MnAgZn [No. 129], (110) surface, d_slab = 7.9 Å
functional: r2SCAN meta-GGA
electronic density of states near the Fermi level (within about 0.2 eV): 0.780 states/eV per atom

Sr₂Ag₂In [No. 15], (010) surface, d_slab = 12.2 Å
functional: MS-B86bl
electronic density of states near the Fermi level (within about 0.2 eV): 0.715 states/eV per atom